Al₅P₄Sb (I4̄); SevenNet-0 (machine-learned potential) (remark: without LO-TO splitting); highest zone-center phonon: 404 cm⁻¹
AuPd₂Fe (P4/mmm); PET-OMat-S (machine-learned potential) (remark: without LO-TO splitting); highest zone-center phonon: 236 cm⁻¹
ZnNa₂SiSe₄ (I4̄); DFT-PBEsol (remark: without LO-TO splitting); highest zone-center phonon: 413 cm⁻¹
In₅P₂Sb₃ (Immm); DFT-PBEsol (remark: without LO-TO splitting); highest zone-center phonon: 224 cm⁻¹
MoW₄Ta (P3̄m1); DFT-PBEsol (remark: without LO-TO splitting); highest zone-center phonon: 249 cm⁻¹
Zn₂PdNb (P4/mmm); PET-MAD-S 1.6 (machine-learned potential) (remark: without LO-TO splitting); highest zone-center phonon: 221 cm⁻¹
MnFeB3 (Cmcm); MACE-MPA-0 (machine-learned potential) (remark: without LO-TO splitting); highest zone-center phonon: 826 cm⁻¹
Al₅Cu (Pmmm); DFT-PBEsol (remark: without LO-TO splitting); highest zone-center phonon: 329 cm⁻¹
AlZrMg (P6̄2m); PET-OMat-S (machine-learned potential) (remark: without LO-TO splitting); highest zone-center phonon: 334 cm⁻¹
Mo2Se3Te (C2/m); rVV10 (remark: without LO-TO splitting); highest zone-center phonon: 316 cm⁻¹
Cr₆ZrGe₆ (P6/mmm); PET-OMat-S (machine-learned potential) (remark: without LO-TO splitting); highest zone-center phonon: 328 cm⁻¹
SrMg2PtSi (I4mm); PET-OMat-S (machine-learned potential) (remark: without LO-TO splitting); highest zone-center phonon: 316 cm⁻¹
Ga₃InN₃As (Cm); MACE-MPA-0 (machine-learned potential) (remark: without LO-TO splitting); highest zone-center phonon: 480 cm⁻¹
AlCoIrTi (P4mm); MACE-MPA-0 (machine-learned potential) (remark: without LO-TO splitting); highest zone-center phonon: 370 cm⁻¹
Cu4As (I4/m); N12 (remark: without LO-TO splitting); highest zone-center phonon: 195 cm⁻¹
Ag₈Cr (I4/mmm); PET-OMat-S (machine-learned potential) (remark: without LO-TO splitting); highest zone-center phonon: 166 cm⁻¹
Rh₃Ru₄ (P6₃/m); PET-OMat-S (machine-learned potential) (remark: without LO-TO splitting); highest zone-center phonon: 245 cm⁻¹
PtCu8 (I4/mmm); DFT-PBEsol (remark: without LO-TO splitting); highest zone-center phonon: 243 cm⁻¹
PtRbCsC₂ (P3m1); DFT-PBEsol (remark: without LO-TO splitting); highest zone-center phonon: 1794 cm⁻¹
Ir₄Ru (R3̄m); DFT-PBEsol (remark: without LO-TO splitting); highest zone-center phonon: 226 cm⁻¹
CuAg₆Au₅ (Immm); DFT-PBEsol (remark: without LO-TO splitting); highest zone-center phonon: 169 cm⁻¹
Ni₃Ir₂ (R3̄m); DFT-PBEsol (remark: without LO-TO splitting); highest zone-center phonon: 279 cm⁻¹
Nb4SnSe8 (F-43m); DFT-PBEsol (remark: without LO-TO splitting); highest zone-center phonon: 293 cm⁻¹
HgAg₂GeTe₄ (I4̄2m); PET-OMAD-S+D3(BJ) (machine-learned potential) (remark: without LO-TO splitting); highest zone-center phonon: 224 cm⁻¹
Pb₂MgS₂Se (P3m1); DFT-PBEsol (remark: without LO-TO splitting); highest zone-center phonon: 269 cm⁻¹
Pd₃VTi₄ (P4/mmm); DFT-PBEsol (remark: without LO-TO splitting); highest zone-center phonon: 333 cm⁻¹
Ni₃Pt₂Co (P3m1); PET-OMat-S (machine-learned potential) (remark: without LO-TO splitting); highest zone-center phonon: 273 cm⁻¹
In₄NP₂As (Cm); PET-MAD-S 1.6 (machine-learned potential) (remark: without LO-TO splitting); highest zone-center phonon: 487 cm⁻¹
AuIr₂La₃Mg₃ (P6̄2m); PET-OMAD-S (machine-learned potential) (remark: without LO-TO splitting); highest zone-center phonon: 283 cm⁻¹
Cu₆Au₅Pt (Immm); PET-OMat-S (machine-learned potential) (remark: without LO-TO splitting); highest zone-center phonon: 196 cm⁻¹
Ga₂Cu₂LaMg (P3̄m1); DFT-PBEsol (remark: without LO-TO splitting); highest zone-center phonon: 259 cm⁻¹
Ba2Cu2Cd2S5 (C2/m); MACE-MPA-0 (machine-learned potential) (remark: without LO-TO splitting); highest zone-center phonon: 273 cm⁻¹